Simulation summary

Task: estimate the r2SCAN result for elpasolite (dipotassium sodium hexafluoroaluminate) (under biaxial strain of +1% in the (111) plane) (remark: doubtful).
Answer: reciprocal of the direction-averaged inverse hole effective mass 3.738 mₑ